At the r²SCAN level, CaMg2BiN (space group P4/mmm) shows a lightness in the CIE L*a*b* color space of 67, a CIE 1976 a* coordinate of 0.00, a CIE b* of -5 and a C*ab of 5.
According to r²SCAN, MgPdPt (space group P63/mmc) has a lightness in the CIE L*a*b* color space of 80, a CIE 1976 a* coordinate of -2, a CIE b* of 2 and a C*ab of 3.
At the r²SCAN level, Ta3Sn (space group Pm-3n) shows a lightness in the CIE L*a*b* color space of 79, a CIE 1976 a* coordinate of 0.00, a CIE b* of 4 and a C*ab of 4.
According to r²SCAN+U, NaCu3Ru4O12 (space group Im-3) has a lightness in the CIE L*a*b* color space of 60, a CIE 1976 a* coordinate of 4, a CIE b* of -8 and a C*ab of 9.
According to r²SCAN, YCu2Al4 (space group Pnma) has a lightness in the CIE L*a*b* color space of 80, a CIE 1976 a* coordinate of 0.00, a CIE b* of -4 and a C*ab of 4.
At the r²SCAN level, Ni2Cu2Zn (space group C2/m) shows a lightness in the CIE L*a*b* color space of 81, a CIE 1976 a* coordinate of 2, a CIE b* of 2 and a C*ab of 3.
At the r²SCAN level, Sc4Pt3 (space group R-3) shows a lightness in the CIE L*a*b* color space of 74, a CIE 1976 a* coordinate of 6, a CIE b* of 11 and a C*ab of 13.
At the r²SCAN level, Mn2CuAl (space group P4mm) shows a lightness in the CIE L*a*b* color space of 76, a CIE 1976 a* coordinate of 1, a CIE b* of 1 and a C*ab of 2.
According to r²SCAN+rVV10, La8As4PSe3 (space group R-3m) has a lightness in the CIE L*a*b* color space of 60, a CIE 1976 a* coordinate of -5, a CIE b* of -1 and a C*ab of 5.
At the r²SCAN level, TiNiZnAl (space group F-43m) shows a lightness in the CIE L*a*b* color space of 72, a CIE 1976 a* coordinate of 2, a CIE b* of -4 and a C*ab of 4.
At the r²SCAN level, Y4Rh2Ag (space group R-3m) shows a lightness in the CIE L*a*b* color space of 73, a CIE 1976 a* coordinate of 7, a CIE b* of 7 and a C*ab of 10.
According to r²SCAN, La5Ru2Sn (space group I4/mcm) has a lightness in the CIE L*a*b* color space of 81, a CIE 1976 a* coordinate of -1, a CIE b* of 1 and a C*ab of 2.